Calculated properties

## In₂AlNSb₂ in P3m1, at a pressure of 4 GPa
HSE12s results
density of states within about 0.2 eV of the Fermi level: 0.109 states/eV per atom

## In₄AsP₃ in Pm3̄m, -2% strain applied along the [110] axis
HSE06 results
theoretical band gap: 0.00 eV

## strontium zinc cadmium fluoride SrZnCdF₆ in P312, ε_biax = +2% in the (0001) plane
MN15 results
theoretical smallest direct gap: 8.467 eV
energy relative to the unstrained cell: 2.431 meV/atom
mean in-plane stress, positive in tension: 1.411 GPa

## Rh2O3(II)-type Ga₂O₃, +2% strain along the [001] axis, no transverse cell relaxation
LDA results
theoretical band gap: 2.37 eV
experiment: Ga2O3 (phase not stated): band gap 4.8 eV (native surface oxide on Ga)

## titanium aluminum nitride Ti₃AlN₂ in P6₃/mmc, in the unit cell of Ti₃GaN₂
LDA results
density of states within about 0.4 eV of the Fermi level: 0.452 states/eV per atom

## Sn2PbSiO8 in C2/m
mBJ results
hole mass (harmonic mean over directions): 1.956 m_e

## Nb-Ni compound NbNi₂ in Immm, ε_biax = +1.2% in the (001) plane
vdW-DF-cx results
remark: doubtful: the differences between the cells may be largely numerical noise or rounding
lowest optical phonon at the zone centre (negative if imaginary): 162.7 cm⁻¹

## TlK₄CuO₂S in P4/mmm
HISS+SOC results
elastic constant C13: 23.24 GPa
elastic constant C33: 70.99 GPa
elastic constant C44: 7.62 GPa
Poisson's ratio (Hill average): 0.330
longitudinal speed of sound in a polycrystal: 3.684 km/s
transverse speed of sound in a polycrystal: 1.856 km/s